Q: What does GAM give for AlZnHf₂ [Pmmm, No. 47]?
A: The formation energy per atom is -0.21 eV/atom.

Q: What does WC give for ordered Cd₀.₄Zn₀.₆S₀.₂Te₀.₈ [R3m, No. 160] (+4.5% shear strain between [1-100] and [11-20])?
A: The theoretical lowest direct bandgap is 0.187 eV.

Q: What does PBEsol+DMFT give for MnCsF₆ [R3̄m, No. 166]?
A: The theoretical band-gap energy is 0.00 eV.

Task: estimate the PBEsol result for CoTa₂ [I4/mcm, No. 140] (-1.6% uniaxial strain along [001]).
Answer: elastic strain energy 3.798 meV/atom and uniaxial stress (+ tensile, − compressive) -4.856 GPa